Calculated properties

HSE06 run on Zr6CBi (#148) finished: wavenumber of the lowest-lying optical phonon at the Brillouin zone centre (negative if imaginary) = 60.95 cm^-1
PET-MAD-S 1.6 (machine-learned potential) run on RbGaTe2 (#40) finished: wavenumber of the lowest-lying optical phonon at the Brillouin zone centre (negative if imaginary) = 19.28 cm^-1
MACE-MPA-0 (machine-learned potential) run on Fe2PtPdNi4 (#25) finished: wavenumber of the lowest-lying optical phonon at the Brillouin zone centre (negative if imaginary) = 105.4 cm^-1
r²SCAN+rVV10 run on Sb2Se2S (#160) finished: wavenumber of the lowest-lying optical phonon at the Brillouin zone centre (negative if imaginary) = 49.55 cm^-1
PET-OMat-S+D3(BJ) (machine-learned potential) run on C18H16N2O4 (#2) finished: wavenumber of the lowest-lying optical phonon at the Brillouin zone centre (negative if imaginary) = 55.04 cm^-1
PBEsol run on CaLaNi2Pb2 (P-3m1) finished: wavenumber of the lowest-lying optical phonon at the Brillouin zone centre (negative if imaginary) = 46.97 cm^-1
PET-MAD-S 1.6 (machine-learned potential) run on SrTa2V2O11 (#8) finished: wavenumber of the lowest-lying optical phonon at the Brillouin zone centre (negative if imaginary) = -41.81 cm^-1
PBEsol run on Zn4SSe2Te (Pmm2), at 4 GPa finished: wavenumber of the lowest-lying optical phonon at the Brillouin zone centre (negative if imaginary) = 44.08 cm^-1
HSE06+D3 run on CO2 (P42/mnm), at 1 GPa finished: wavenumber of the lowest-lying optical phonon at the Brillouin zone centre (negative if imaginary) = 101.4 cm^-1
r2SCAN run on CrOs3 (#59) finished: wavenumber of the lowest-lying optical phonon at the Brillouin zone centre (negative if imaginary) = 116.5 cm^-1
r²SCAN+D3(BJ) run on C34H20F4O2 (#2), at a pressure of 3 GPa finished: wavenumber of the lowest-lying optical phonon at the Brillouin zone centre (negative if imaginary) = 69.58 cm^-1
PBEsol run on Sr3NiO4 (#221) (remark: not the ground state) finished: wavenumber of the lowest-lying optical phonon at the Brillouin zone centre (negative if imaginary) = -300.7 cm^-1
HSE06 run on Sc3BiN (#221) finished: wavenumber of the lowest-lying optical phonon at the Brillouin zone centre (negative if imaginary) = 133.7 cm^-1
PBEsol run on Ti15Cd6Bi2As (Fmmm) finished: wavenumber of the lowest-lying optical phonon at the Brillouin zone centre (negative if imaginary) = 46.40 cm^-1
rVV10 run on Hf2NbTe6 (#12) finished: wavenumber of the lowest-lying optical phonon at the Brillouin zone centre (negative if imaginary) = 45.57 cm^-1
Stillinger-Weber (force field) run on Cd8S6TeSe (Pm) finished: wavenumber of the lowest-lying optical phonon at the Brillouin zone centre (negative if imaginary) = 78.60 cm^-1